{"compound": "rutile TiO₂", "space_group": "P4₂/mnm, #136", "system": "Rh atom occupying a Ti lattice site, charge 0, spin 1/2, about C2h symmetry, nucleus: Ti with 6 O at 1.92 to 1.99 Å, 3.58 Å from the atom with the most spin, mean of 4 alike", "method": "DD-PBE0 on HSE06 geometries", "remark": "not checked against measurements", "CQ(⁴⁷Ti) [MHz]": -17.1}